First-principles data

Formula	System	Method	Remark	E(pre-reaction complex) − E(empty glass) − E(free molecule) [eV]
fluorosilicate glass (SiOF) with 7% F (modelled as Si36F8O68)	reaction Si-F + HBr → Si-Br + HF of one molecule with one Si-F bond, at one 1.58 Å bond picked as typical, with the attacked Si bonded to F at 1.58, O at 1.60, O at 1.62 and O at 1.62 Å, and the leaving F to 1 Si	rev-vdW-DF2 on r2SCAN+rVV10 geometries	not checked against measurements; the glass is a bond-switching model	-0.37
P-doped silica glass (PSG, atomic P/Si = 1/8, Si32P4O74 supercell)	reaction Si-O + HF → Si-F + H-O of one molecule with one Si-O bond, local geometry of one site selected for a low transition state: Si–O 1.62 Å, Si–O–Si 132°, 4 O nearest neighbours at the attacked Si, 2 Si at the leaving O	rev-vdW-DF2 on r2SCAN+rVV10 geometries	not checked against measurements; the glass is a bond-switching model	-0.54
amorphous hydrogenated silicon carbonitride (a-SiCN:H) containing 39 at.% hydrogen (Si36N22C28H54 model)	reaction Si-H + HCl → Si-Cl + H2 of one molecule with one Si-H bond, at one Si–H bond of length 1.5 Å chosen for a low saddle-point energy, with nearest neighbours 1 H, 2 N and 1 C for the attacked atom and 1 Si for the leaving atom	r2SCAN+rVV10	not checked against measurements; the glass is a bond-switching model	0.30
non-crystalline Si4O5N2	reaction Si-N + H2O → Si-OH + H-N of one molecule with one Si-N bond, one typical 1.76 Å Si–N bond, bonded neighbours: 3 O and 1 N for the target Si, 3 Si for the outgoing N, whose back-bonds lie at 111° and 119° to the bond	r2SCAN+rVV10	not checked against measurements; a learned potential made the glass	-0.39